Simulation summary

initially bare rutile SnO2(110), after adsorbing 4.7 HCl per nm² (1.29 nm² cell) was studied in r²SCAN+rVV10 (remark: from a provisional projection; sensitive to the slab's thickness), where its mean ICOHP per Cl–Sn bond, added Cl with 1 Sn neighbours equals -5.00 eV and its mean Cl-Sn bond order (ICOBI) for added Cl bonded to 1 Sn equals 0.66.

the pre-reaction adduct MoO$_{2}$Cl$_{2}$·C$_{6}$H$_{5}$OH that goes on to form MoO(OC$_{6}$H$_{5}$)(OH)Cl$_{2}$ in the gas phase (singlet; second reactant: a molecular model of a phenolic hydroxyl; surface modeled: an oxidised carbon mask, or a resist) was studied in ωB97X-D3(BJ), where its entropy relative to the separated reactants at 298 K and 1 bar equals -160.9 J/(mol K) and its Hirshfeld partial charge summed over the first reactant's atoms equals -0.11 e.

the second intermediate in the aqueous cleavage of the Si-O bond of Si(OH)2F-OSiH3 (a cluster model of SiO2) by acid hydrolysis with H3O⁺ (6 further explicit waters, etchant at 1 mol/L, associative path; at this point: adduct) was studied in B3LYP-D4/C-PCM, where its Si-O bond distance (bond to the leaving group) equals 1.783 Å.

Te(OH)(g) + e⁻ → Te(g) + OH⁻(g) was studied in B2GP-PLYP-D3(BJ)//ωB97X-D3(BJ) (remark: not checked against measurements), where its thermochemical threshold E$_{th}$(0 K) equals 0.84 eV.

Within ωB97M-V//ωB97X-D3(BJ), the gas-phase ion-pair formation e⁻ + SiF(OMe)3 → SiF(OMe)2⁺ + OCH3⁻ + e⁻ (remark: not checked against measurements) is found to have a thermochemical threshold E$_{th}$(0 K) of 10.65 eV.

a bilayer of MoSSe (S-Mo-Se from the bottom) in AbA AcA stacking (sites lettered from the bottom, anions in capitals) was studied in optB86b-vdW (remark: not checked against measurements), where its electrostatic potential jump from the vacuum below to the vacuum above equals 1435.9 mV.

Within r²SCAN+rVV10, a hexagonal wurtzite GaN(0001) slab between the Zr-terminated (111) surfaces of two ZrN electrodes shorted together (8 cation planes thick, rock-salt ZrN strained to fit the film, abrupt single-domain model, planes counted from the interface that the polarization points away from) (remark: not checked against measurements) is found to have an out-of-plane polar cation–anion displacement in cation layer 7 of 0.69 Å and an out-of-plane polar cation–anion displacement in cation layer 8 of -0.99 Å.

Within B2GP-PLYP-D3(BJ)//ωB97X-D3(BJ), ion-pair production in the gas phase (e + CF$_{3}$CH$_{2}$I → CH$_{2}$I⁺ + CF$_{3}$⁻ + e) (parent molecule: 1,1,1-trifluoro-2-iodoethane) (remark: not checked against measurements) is found to have a thermochemical threshold E$_{th}$(0 K) of 10.66 eV.

Within HSE06//r²SCAN+rVV10, silicon (100) surface, initially bare with p(2×2) buckled dimers, with 5.1 × 10¹⁴ Br atoms/cm² adsorbed (1.18 nm² cell) (remark: r2SCAN+rVV10 missed its lab check on level shifts) is found to have a highest occupied energy level in the top half of the slab with respect to vacuum of -6.07 eV and a vacuum-referenced CBM projected on the upper half of the slab of -4.69 eV.

Within r²SCAN, a Zn atom (bonded to 4 O; 3.83 Å from the defect) at interstitial H (charge -1; as a hydroxyl; nearest metals In at 2.6 Å, In at 2.7 Å, Zn at 2.8 Å, Ga at 2.8 Å and Zn at 3.2 Å) in amorphous In-Ga-Zn oxide (In:Ga:Zn = 2:1:1) (remark: not checked against measurements; a learned potential made the glass; it may ionize in a larger cell; metals trap two of the electrons, and in HSE06 such forms are almost never as stable as charge +1; without the cell's charged background, about 0.2 eV higher per unit of positive charge; with the core hole its sign may differ) is found to have a Zn 1s BE shift (initial state only) vs. mean Zn BE of the defect-free film of 0.62 eV and a defect-induced initial-state shift in the Zn 1s binding energy of the same atom of 0.23 eV.

Within HSE06 on r²SCAN+rVV10 geometries, the (010) 180° domain wall in orthorhombic Pca21 HfO$_{2}$ (with the tetragonal pattern kept and the polar layers in register, strained across the polar axis by +3% along a and 0% along b) (remark: not checked against measurements) is found to have a domain wall energy density of 274.9 mJ/m².

the gas-phase reaction SiCl3(CH2CH2CH3) + SiF(OH)(OSiH3)2 → SiCl2(CH2CH2CH3)(OSiF(OSiH3)2) + HCl (second reactant: a molecular model of a silanol beside a fluoride; surface modeled: silica) was studied in transition-state theory with Eckart tunneling on PW6B95-D3(BJ)//ωB97X-D3(BJ) (remark: not checked against measurements; part of the path wasn't followed, so the barrier may be higher), where its log10 of the high-pressure-limit rate constant (cm³ molecule⁻¹ s⁻¹) at 100 °C equals -25.7, its log10 of the high-pressure-limit rate constant (cm³ molecule⁻¹ s⁻¹) at 200 °C equals -24.0, its log10 of the high-pressure-limit rate constant (cm³ molecule⁻¹ s⁻¹) at 300 °C equals -22.9 and its log10 of the high-pressure-limit rate constant (cm³ molecule⁻¹ s⁻¹) at 400 °C equals -22.1.

The reaction Si2Cl6 → Si2Cl3* + Cl* + Cl* + Cl* (in which further bonds part too) on bare W(110) slab (1.13 nm² cell) was studied in RPBE//r²SCAN+rVV10 (remark: r2SCAN+rVV10 missed its lab check on barriers; a lower, reacted state exists), where its activation energy from the adsorbed state equals -0.32 eV.

a regular Si-Si bond near the interface of SiO2 on Si0.75Ge0.25(001) strained to Si (1.6 Å into the Si0.75Ge0.25 from interface 1, total charge 0, reaction: among the atoms of Si-Si + H2O, a step that breaks Si-Si and O-H and forms Si-O, Si-H and Si-O) was studied in r²SCAN (remark: one path at one site in one model; not checked against measurements), where its E$_{FS}$ − E$_{IS}$ equals 0.27 eV.

An ordered monolayer of the alkyne C20H38 (R-C≡CH → RCC* + ½ H2, R = octadecyl) on unmodified molybdenum (110) was studied in rev-vdW-DF2 (remark: this kind of calculation missed its lab check), where its molecular areal density of lowest energy per molecule (candidates 3.58, 4.09 and 4.77) equals 3.58 molecules/nm².

the gas-phase protolysis Rh(Me-amd)(CO)2 + HI → RhI(CO)2 + HMe-amd (HMe-amd: N,N'-dimethylacetamidine, Me-amd: N,N'-dimethylacetamidinate) was studied in collision-limit rate theory on PW6B95-D3(BJ)//ωB97X-D3(BJ) (remark: the same calculation in ωB97M-V missed its lab check on rates; no saddle was found, and the real rate may be far lower; the pair may be trapped as a complex), where its decadic logarithm of an upper limit on the reaction rate constant in cm³ per molecule per second at 100 °C in the high-pressure limit equals -9.7, its decadic logarithm of an upper limit on the reaction rate constant in cm³ per molecule per second at 200 °C in the high-pressure limit equals -9.6, its decadic logarithm of an upper limit on the reaction rate constant in cm³ per molecule per second at 300 °C in the high-pressure limit equals -9.5 and its decadic logarithm of an upper limit on the reaction rate constant in cm³ per molecule per second at 400 °C in the high-pressure limit equals -9.5.

a polycrystalline L12 Al3Sc interconnect line with no liner (trench twice as deep as wide, 295 K, diffuse walls, grains as long as the conductor is wide) was studied in r²SCAN + a Boltzmann-Landauer line model (remark: not checked against measurements; some of the line model's inputs missed their lab checks; the grain boundaries' resistance may depend on the cell), where its R/L (w$_{trench}$ = 8 nm) equals 3220 Ω/μm, its R/L (w$_{trench}$ = 10 nm) equals 1710 Ω/μm, its R/L (w$_{trench}$ = 15 nm) equals 551 Ω/μm, its R/L (w$_{trench}$ = 20 nm) equals 251 Ω/μm and its R/L (w$_{trench}$ = 50 nm) equals 23.2 Ω/μm.

An Er-for-In substitution in indium monoarsenide (charge state q = 0) was studied in r²SCAN, where its radial distance R of the 4 nearest As atoms from Er equals 2.74 Å.

Within r²SCAN, Sn segregant at the O-terminated Rh(111)/SiO$_{2}$(0001) coincidence interface (SiO$_{2}$ as α-quartz) (substituting on the most compressed Rh site, one solute atom per 0.81 nm², matched at 13:4 surface cells, rotated by 13.9°, SiO2 strained by -1.5% and -1.5%) (remark: not checked against measurements; an idealized interface, with no sites tried inside the SiO2) is found to have a segregation energy ΔE$_{seg}$ from a bulk Rh substitutional site (negative if bound) of -0.83 eV.

the gas-phase reaction Al(CH3CH(CH2)CH3)Br2 → Al(CH3CH(CH2)CH3)Br + Br was studied in r²SCAN+rVV10//PBE0-D3(BJ) (remark: not checked against measurements), where its heat of reaction, ΔH, at 298 K equals 418.9 kJ/mol.

Within rev-vdW-DF2, atomic N adsorbed on Si-terminated HfSi(210) (axes b < c < a) is found to have a net Bader charge of the adsorbate of -1.80 e, a change in work function due to adsorption of one adsorbate per 1.07 nm² of 0.17 eV and an ω$_{max}$ of the adsorbate (harmonic) of 557 cm-1.

Within LAK on r²SCAN geometries, 7.6×10²⁰ cm⁻³ P-doped SiC (polytype 3C, F-43m, Si-site dopant fraction 1.56%) (periodic array of neutral dopants, at the undoped r2SCAN lattice, no spin-orbit coupling) (remark: not checked against measurements) is found to have a height of the Fermi level above the conduction band bottom for rigid-band doping of the pure crystal to the same free-electron density of 0.410 eV and a N(E$_{F}$) of the undoped host with rigid bands filled to the same electron concentration of 3e+21 per eV per cm³.

The etch step *RuO2F + *F → RuO2F2(g) (the Ru is an adatom, and takes F from the terrace) on Ru(0001) bearing 4.0 terrace F per nm² (1.01 nm² cell) was studied in rev-vdW-DF2//r²SCAN+rVV10 (remark: not checked against measurements; a higher saddle may lie on the way; a structure isn't fully relaxed; its electronic state is in doubt; the path was followed in a higher electronic state), where its reverse barrier height referenced to the adsorbed products equals 0.23 eV.

gaseous Si(vinyl)F2 (name: difluoro(vinyl)silicon) was studied in ωB97M-V//ωB97X-D3(BJ) (remark: not checked against measurements), where its IE_v equals 8.61 eV, its IE_ad equals 7.32 eV, its electron affinity (vertical) equals 1.13 eV, its AEA equals 1.89 eV and its VDE (anion) equals 2.49 eV.